First-principles data

Crystal & System & Method & Remark & C 1s binding energy (referenced to the vacuum level of the adsorbate-free surface, calibrated to one measured line) [eV] \\
\hline
a-SiO2 (4.1 OH/nm²) & C atom (in a molecule with no bond to the surface; bonded to 3 H and C) of intact adsorbed EtCOOH, at a coverage of 0.69/nm² & HSE06 ΔSCF on r²SCAN+rVV10 geometries & its lab check passed, but had no case like this; one small patch, and a learned potential made the glass; the surface is metastable, as it has a lower form & 289.99 \\